Simulation summary

- Zn5SSe4(11-20) in R3m, 8.0 Å film: PET-OMat-S (machine-learned potential) surface energy γ 0.30 J/m2
- Al2TaNbO8 in Cm, Ge-on-Al substitution (site 1 of 2), 1 in 6: PBEsol energy of substitution 5.36 eV
- Cd3SeTe2 in P3m1, Cl substituting for Se (site 1 of 2), 1 in 6: PBE (remark: doubtful: it includes the strain energy of another functional's geometry) energy of substitution 0.20 eV
- 1T-HfSe2 in P-3m1, nanosheet, 1 layer: HSE06@PBE electron affinity (EA) 4.60 eV
- NaSnP in P63mc, (11-20) surface, 5.8 Å film: r²SCAN (remark: doubtful: it includes the strain energy of another functional's geometry) surface energy γ 0.58 J/m2
- K2TaNbO6 in Fm-3m, neutral Ta vacancy, 40-atom cell: PBEsol avg. 1NN radial relaxation around the defect (+ outward, − inward) 0.116 Å, max. displacement of host atoms 0.123 Å
- GaInAsSb(11-20) in P3m1, 8.7 Å film: PBEsol calculated smallest direct gap 0.987 eV
- Ge3Si in R-3m, neutral Ge on the Si site, 72-atom cell: RPBE calculated largest Eg near the Fermi energy 0.430 eV, calculated energy gap between occupied and unoccupied states 0.430 eV
- BaNbSbO6 in P312: revPBE calculated band gap Eg 2.41 eV
- SrPbHfTiO6 in I-4: LDA+U (remark: doubtful: the cell and its end members may not have kept one structure) enthalpy of mixing ΔH_mix from the I4/m end members Sr2HfTiO6 and Pb2HfTiO6 -0.575 meV/atom
- InAlN2 in Pna21, (100) surface, 8.6 Å film: PBE+D3(BJ) E_vac − E_VBM 5.15 eV
- AgGa2 in P4/mmm, neutral H in an interstitial position, 24-atom cell: LDA density of states within about 0.4 eV of the Fermi energy 0.314 states/eV per atom
- ferroelectric LiTaO3 in R3c, neutral Ta vacancy, 40-atom cell: PBEsol avg. 1NN radial relaxation around the defect (+ outward, − inward) 0.265 Å, max. displacement of host atoms 0.706 Å
- LuTlPI, S-on-I substitution in a sheet, 25% S: PBEsol (remark: doubtful) WF 5.34 eV
- Mg2Ge, slab model of the (111) surface, about 11 Å thick, with Be for the outermost Mg: rSCAN E_vac − E_VBM 5.13 eV
- TlBiSeTe(11-20) in R3m, 6.6 Å film: HSE06@PBE E_vac − E_VBM 4.64 eV